First-principles data

formula, system, functional, remark, harmonic wavenumber (intensity-weighted mean) [cm-1], harmonic wavenumber with D in place of H [cm-1]
clean Si(001)-2×1, "band of the bend of SiH bonded to three Si (2 modes per cell) at the reacting site after the step PH3(g) → PH2* + H* (at the two atoms of one dimer (bare Si and bare Si)), 2.4 nm² cell", r2SCAN+rVV10, the product may have lower forms, 622, 458